First-principles data

## CaLaGa3S7 (space group No. 4), substitutional F on the S site, 2a site, fractional coordinates 0.19, 0.0, 0.11, growth limit where the defect forms most readily
r2SCAN with HSE06 band edges results
formation energy with Fermi level in mid gap: 1.06 eV

## Bi2TeO6 (space group No. 14), O vacancy, Wyckoff position 4e at (0.14, 0.09, 0.22), chemical potentials fixed by the host's decomposition products
r2SCAN with HSE06 band edges results
remark: further charges may be stable
formation energy with Fermi level in mid gap: 2.60 eV

## HgZn2Te3 (space group No. 9), interstitial H, under the most favorable growth conditions for the defect
r2SCAN+rVV10 with HSE06 band edges results
formation energy with Fermi level in mid gap: 1.82 eV

## Ag3Sn2Si3P6 (space group No. 217), P vacancy, under the most favorable growth conditions for the defect
r2SCAN with HSE06 band edges results
formation energy with Fermi level in mid gap: 1.30 eV

## Ag2SiO3 (space group P212121), F on O's site, site 4a at 0.1 0.94 0.96, in equilibrium with the phases into which the crystal would decompose
r2SCAN with HSE06 band edges results
remark: further charges may be stable
formation energy with Fermi level in mid gap: 0.98 eV

## Ba2LaAg5S6 (space group C2/m), Mg on La's site, in the growth that favours it most
r2SCAN with HSE06 band edges results
remark: further charges may be stable
formation energy with Fermi level in mid gap: 0.28 eV

## Ba5SnTe6 (space group No. 12), substitutional F on the Te site, Wyckoff 8j, (x, y, z) = (0.24, 0.34, 0.74), defect E_f minimized over growth conditions
r2SCAN+rVV10 with HSE06 band edges results
formation energy with Fermi level in mid gap: 1.41 eV

## wurtzite-stannite Cu2HgGeS4, substitutional La on the Hg site, under the most favorable growth conditions for the defect
r2SCAN with HSE06 band edges results
formation energy with Fermi level in mid gap: 1.37 eV

## BiCoSe (space group No. 198), substitutional I on the Se site, under the most favorable growth conditions for the defect
r2SCAN with HSE06 band edges results
formation energy with Fermi level in mid gap: 1.60 eV

## AgCd2GaS4 (space group No. 31), substitutional In on the Cd site, under the most favorable growth conditions for the defect
r2SCAN with HSE06 band edges results
remark: further charges may be stable
formation energy with Fermi level in mid gap: -0.06 eV

## tetragonal LaOF, substitutional Sm on the La site, under the most favorable growth conditions for the defect
r2SCAN with HSE06 band edges results
formation energy with Fermi level in mid gap: 0.21 eV

## Au2O(SeO3)2 (space group No. 32), substitutional Cl on the O site, 2a site (0, 0, 0.69), in equilibrium with the host's decomposition products
r2SCAN+rVV10 with HSE06 band edges results
formation energy with Fermi level in mid gap: 1.02 eV

## MgHgS2 (space group No. 156), Mg vacancy, under the most favorable growth conditions for the defect
r2SCAN with HSE06 band edges results
remark: further charges may be stable
formation energy with Fermi level in mid gap: 1.90 eV

## Ag2MgSnS4 (space group No. 82), Ag vacancy, Wyckoff position 2c at (0, 0.5, 0.25), growth conditions giving the defect its lowest formation energy
r2SCAN with HSE06 band edges results
remark: further charges may be stable
formation energy with Fermi level in mid gap: 0.71 eV

## NH4ScAs2O7 (space group P21/c), Si on As's site, site 4e at 0.13 0.59 0.83, in equilibrium with the phases into which the crystal would decompose
r2SCAN with HSE06 band edges results
remark: The perfect crystal gains by a distortion that a defect or a carrier set off in another calculation, so it is probably unstable at 0 K, and these numbers are for the undistorted form
formation energy with Fermi level in mid gap: 0.92 eV

## MgZn3S4 (space group No. 121), Zn vacancy, Wyckoff 4d, x = 0, y = 0.5, z = 0.25, most favourable chemical potentials for this defect
r2SCAN with HSE06 band edges results
formation energy with Fermi level in mid gap: 1.49 eV